Q: What does CCSD(T) with measured sublimation enthalpies and rev-vdW-DF2's formation energy of the solid give for the reaction Ti(C6H6)2(g) + 4 SiH3Cl(g) → TiSi2(s) + C6H6(g) + 2 SiCl2(g) + 3 C2H2(g) + 6 H2(g)?
A: The ΔH_298K for the reaction is 7.14 eV.

Task: estimate the HSE06-D3(BJ)//r2SCAN+rVV10 result for the etch step *PH2 + *PH → *P + PH3(g) (PH3 forming from PH2 and a neighbouring PH; once the site has reacted with 3 HCl) on (110)-oriented InP with a clean surface (1.47 nm² cell) (remark: not checked against measurements; a better way to the gas may need less; the reference surface relaxed to a lower form).
Answer: desorption energy of the volatile product 1.33 eV

Task: estimate the r2SCAN result for the F_i–Ti_Zr center in monoclinic ZrO2 (in its lowest form at each charge) (remark: the supercell may bias an open shell's anisotropy; not checked against measurements).
Answer: lowest diagonal component of the elastic dipole tensor in its principal axes, for charge state -2 and a Fermi level at the valence band edge (positive if it swells the crystal) -2.7 eV, intermediate principal value of the force dipole tensor (elastic dipole, positive for dilation of the crystal) in the -2 charge state, EF at the valence band top 0.4 eV and maximum principal elastic dipole, charge -2, EF − E_VBM = 0 (positive for expansion) 4.1 eV

Task: estimate the HSE06 result for a N_O center in ordered Hf0.5Zr0.5O2 [Pc, #7] (on the O site with 2 Hf + 1 Zr neighbours at a mean 2.11 Å, net spin 1 μB at charge 0 and 0 μB at charge -1, in a metastable form at charge -1) (remark: one charge is never the lowest (negative U); the host also self-traps holes; from an extrapolated curve; such barriers missed their lab check, and real ones can be far lower).
Answer: classical barrier to hole trapping by the defect in charge state -1, from configuration-coordinate curves 0.26 eV